DFT results

| crystal | space group | case | method | result |
|---|---|---|---|---|
| Mn2Fe4CoNi5 | No. 25 | uniaxial [010] strain of +1% | DFT (r2SCAN) | N(E) within ~0.4 eV of E_F 0.704 states/eV per atom; spin polarization near the Fermi level -43.77 %; maximum spin magnetic moment on a single atom 3.427 Bohr magnetons |
| MnFeCo2Ni4 | No. 25 | cell parameters taken from MnFePd2Ni4 | DFT-PBEsol | N(E) within ~0.2 eV of E_F 0.949 states/eV per atom; spin polarization near the Fermi level -46.14 %; maximum spin magnetic moment on a single atom 3.379 Bohr magnetons |